crystal	symmetry	case	theory	remark	energy difference ΔE with respect to the Cmmm ordered configuration [meV per atom]
monoclinic HfCr2N	Cm	-	LDA	doubtful: it includes the strain energy of another functional's geometry	257.1
CaSnBi2O8	Cmm2	-	HSE06	doubtful: it includes the strain energy of another functional's geometry	7.549
tetragonal MnFeCo6	I4/mmm	-	HSE06	doubtful: it includes the strain energy of another functional's geometry	-23.94
WAlO4	Immm	-	N12	doubtful: it includes the strain energy of another functional's geometry	98.34
orthorhombic Sc4CSeS2	Imma	Imma-type order, 46% pairs of dissimilar atoms	HSE06	doubtful: it includes the strain energy of another functional's geometry	64.35
NiRuAl3	Cmcm	-	vdW-DF	doubtful: it includes the strain energy of another functional's geometry	15.84
orthorhombic Ca2CoCuO4	Immm	Immm-type order, 50% pairs of dissimilar atoms	r2SCAN+rVV10	doubtful: it includes the strain energy of another functional's geometry	7.182
orthorhombic BaCa3S4	Cmmm	ordered P2/m structure	PET-OMat-S (machine-learned potential)	-	0.000
monoclinic TaMo6Cr	Cm	-	HSE06	doubtful: it includes the strain energy of another functional's geometry	-9.172
Li2MgI4	Imma	-	r2SCAN	-	54.84
hexagonal Sr2Ni4Mg3Zn3	P6/mmm	-	LAK	doubtful: it includes the strain energy of another functional's geometry	7.423
Y4BSeS2	Imma	Imma order with 46% unlike pairs	HSE06	doubtful: it includes the strain energy of another functional's geometry	45.70